Calculated properties

## K2RbAgOI2 (I4mm)
r²SCAN+D3(BJ) results
remark: without LO-TO splitting
highest zone-center phonon: 477 cm-1

## NiV5 (P2/m)
PBEsol results
remark: doubtful: it relaxed to a cell whose proportions differ from the given one's by over 8%
elastic Debye temperature: 428.9 K

## BeZnSe2 (P-4m2)
TASK results
theoretical smallest direct gap: 4.038 eV

## Ag3O (P-31m)
PBEsol results
resistivity at 300 K: 36 μΩ cm